| compound | space group | theory | volume [Å^3/atom] |
|---|---|---|---|
| C$_{14}$H$_{19}$NO | C2 | r2SCAN+rVV10 | 8.4 |
| Sr3Au2In | P4/mmm | r2SCAN | 29.5 |
| AgMn$_2$InSe$_4$ | I$\bar{4}$2m | r2SCAN+rVV10 | 26.0 |
| Ti8Nb6Al | R-3 | r2SCAN | 17.5 |
| Th3P4-type U$_3$As$_4$ | - | r2SCAN | 22.8 |
| HfCoRhPt | Pmmm | r2SCAN | 14.9 |
| Ba4Ti11O26 | P1 | r2SCAN | 13.0 |
| Na2AlVF7 | Imma | r2SCAN+U | 12.2 |
| Rb$_2$CrPu$_3$O$_{12}$ | C2/m | r2SCAN | 16.7 |
| Sc$_3$CrB$_7$ | Cmcm | r2SCAN | 10.0 |
| Sr$_2$Pd$_3$Ge$_2$ | C2/m | r2SCAN | 21.9 |
| Li$_2$CoCrS$_4$ | C2/m | r2SCAN | 15.0 |
| Ga(NH3)3F3 | P21/c | r2SCAN+rVV10 | 7.6 |
| W$_2$MoCoB$_3$ | Cmcm | r2SCAN | 10.2 |
| Hf$_2$IrIn | P4/mmm | r2SCAN | 19.4 |
| Ni6ZnAl | P4/mmm | r2SCAN | 11.0 |
| HfBi$_2$ | Pnnm | r2SCAN+rVV10 | 26.4 |
| ScRhIrSn | I$\bar{4}$m2 | r2SCAN | 16.5 |
| HgFeCl14 | C2 | r2SCAN+rVV10 | 31.2 |
| ScMg$_3$Ag$_4$ | P4/mmm | r2SCAN | 18.6 |
| MnAuGa | P-6m2 | r2SCAN | 16.5 |
| CoCrSe$_2$ | Pmm2 | r2SCAN+rVV10 | 20.6 |
| LaRhSn2 | Cmcm | r2SCAN | 23.8 |
| Zr$_3$Sb | I$\bar{4}$ | r2SCAN | 23.2 |